DFT results

With spin-polarized r²SCAN+rVV10 on geometries relaxed without spin, we obtain for (001)-oriented polar orthorhombic Hf0.5Zr0.5O2 (space group Pca2_1) between short-circuited titanium-terminated TiN(111) electrodes (8 cation planes thick, ordered alloy, rock-salt TiN strained to fit the film, abrupt single-domain model, polarization counted from cubic fluorite, with Sc in place of all the outermost cations and 1/2 O removed for each outermost cation at its top interface, polarized toward the top interface) (remark: the same calculation in HSE06 missed its lab check; electrons in the film probably pin an interface's barrier; the film became distorted at an interface) a φ_Bn at the interface where P points from the electrode into the film of 0.79 eV, an n-type Schottky barrier with polarisation pointing towards the interface of 0.39 eV, a p-type Schottky barrier with polarisation pointing away from the interface of 3.81 eV and a depth of the valence-band maximum below the electrode Fermi level (P toward the interface) of 4.21 eV.
Calculations on the Mo(110)/w-Al0.67Sc0.33N(0001)/Mo(110) capacitor in short circuit (8 cation planes thick, ordered alloy with zigzag chains of the rarer cation, bcc Mo strained to fit the film, single domain, with Y in place of all the outermost cations at its top interface, polarized away from the top interface) with RPBE on r²SCAN+rVV10 geometries (remark: the same calculation in HSE06 missed its lab check; carriers spilled into the film in r2SCAN+rVV10, so barriers and fields reflect a pinned band edge, not the interface) yield a φ_Bn at the interface where P points from the electrode into the film of -0.40 eV, an n-type Schottky barrier with polarisation pointing towards the interface of 1.42 eV, a p-type Schottky barrier with polarisation pointing away from the interface of 3.45 eV and a depth of the valence-band maximum below the electrode Fermi level (P toward the interface) of 1.63 eV.